Calculated properties

| Formula | Symmetry | System | Theory | Remark | Result |
|---|---|---|---|---|---|
| free pair of neutral rhodium and thallium atoms | - | unrestricted formalism, lowest electronic state obtained | scalar-relativistic LDA | unlike r2SCAN's | net unpaired electron count at an internuclear distance of 1 Å 0.00; net unpaired electron count at an internuclear distance of 1.2 Å 0.00; net unpaired electron count at an internuclear distance of 2.2 Å 0.00; net unpaired electron count at an internuclear distance of 2.4 Å 0.00 |
| interstitial O in a stack of amorphous HfO2 between TiN(001) electrodes | - | 1.9 Å from the electrode's outer plane at interface 2, 8.6×10¹³ per cm² | PBEsol | one site in one model; the defect moves or rebonds away from this site; includes a wider rearrangement of the stack; not checked against measurements | formation energy with E_F at the electrode Fermi level, relative to O2 molecules -4.30 eV |
| amorphous InGaZnO4 | - | In atom (bonded to 5 O and 1 H; to 6 O without the defect; 1.97 Å from the defect) at an O vacancy holding one H (charge +1; as H on metal; the missing O was bonded to 1 In and 2 Ga; nearest metals Ga at 1.9 Å, Ga at 2.1 Å, In at 2.3 Å, Zn at 2.8 Å and Zn at 3.1 Å) | LAK on r2SCAN geometries | such values missed their lab check, which had only other elements; a learned potential made the glass; includes a lasting rearrangement of the glass | ¹¹⁵In quadrupole coupling C_Q (eQV_zz/h) -86 MHz |
| the gas-phase dissociative ionization e⁻ + InF3(CO) → InF2(CO)⁺ + F + 2 e⁻ | - | - | PBE0-D3(BJ)//ωB97X-D3(BJ) | not checked against measurements | reaction threshold energy from thermochemistry at 0 K 12.67 eV |
| amorphous In-Zn mixed oxide with a molar In-to-Zn ratio of 1:3 | - | Zn atom (bonded to 4 O; 2.79 Å from the defect) at an O vacancy holding one H (charge -1; as H on metal; the missing O was bonded to 1 In and 3 Zn; nearest metals Zn at 1.5 Å, Zn at 2.0 Å, Zn at 2.1 Å, In at 2.1 Å and In at 3.5 Å) | LAK on r2SCAN geometries | such values missed their lab check; a learned potential made the glass; it may ionize in a larger cell; metals trap two of the electrons, and in HSE06 such forms are almost never as stable as charge +1 | C_Q(⁶⁷Zn) 31.1 MHz |
| a Si dangling bond (backed by three Si) near the interface of SiO2 on Si0.75Ge0.25(001) strained to Si | - | 0.8 Å into the Si0.75Ge0.25 from interface 2, total charge 0, reaction: Si• + H2O → Si-OH + H | r2SCAN | one path at one site in one model; the bonds that change differ from those named; the released atom ends up bonded, not free; not checked against measurements | barrier height for the reverse reaction 0.95 eV |
| cubic rhodium aluminide | Pm-3m | N interstitial, minimum-energy configuration, N uptake from N2 gas | RPBE on rescaled r2SCAN geometries | not checked against measurements | E_sol (no ZPE) 3.06 eV; energy of dissolution (r2SCAN ZPVE included) 3.08 eV |
| sublimation Zn2(C6H14NO)2(Et)2(s) → Zn2(C6H14NO)2(Et)2(g) (C6H14NO has SMILES CC([O-])CCN(C)C) | - | molecular crystal, SG P-1, 2 f.u./primitive cell | PBE0-D4//rev-vdW-DF2 | the same calculation in rev-vdW-DF2 missed its lab check on differences between like compounds; the volume may be wrong, to judge by measurements | ΔE_sub (static, no vibrations) 115.2 kJ mol⁻¹; enthalpy of sublimation at 298 K 111.4 kJ mol⁻¹; ΔE_disp (D4 part of the static sublimation energy) 128.1 kJ mol⁻¹ |